## NH2 adsorbed on bare GaN(10-10), coverage 1.01 per nm², intact
r²SCAN+rVV10 results
shortest bond from adsorbate N to surface Ga: 2.01 Å
largest change in N-H bond length on adsorption: -0.010 Å

## pyridine adsorbed on hydroxylated β-Ga2O3(010), with 5.8 terminal OH and 5.8 bridging OH per nm², coverage 0.73 per nm², intact
r²SCAN+rVV10 results
shortest bond from adsorbate N to surface Ga: 2.18 Å
largest change in C-N bond length on adsorption: 0.010 Å

## pyridine adsorbed on bare In0.5Ga0.5As(110), molecular adsorption, coverage 0.69 nm⁻²
r²SCAN+rVV10 results
remark: the alloy is an ordered stand-in
shortest bond from adsorbate N to surface Ga: 2.10 Å

## Sn(NMe2)4 adsorbed on amorphous InGaZnO4 with 6.9 OH per nm², molecular adsorption, coverage 0.86 nm⁻²
r²SCAN+rVV10 results
remark: one small patch, and a learned potential made the glass; the surface is metastable, as it has a lower form; at best metastable, as a reacted form is lower in r2SCAN+rVV10
shortest bond from adsorbate N to surface Ga: 2.05 Å
shortest bond from adsorbate Sn to surface O: 2.16 Å
shortest hydrogen bond (O-H···N, from the surface's H to the acceptor): 1.68 Å
largest change in Sn-N bond length on adsorption: 0.129 Å
largest change in C-N bond length on adsorption: 0.032 Å
largest change in C-H bond length on adsorption: -0.015 Å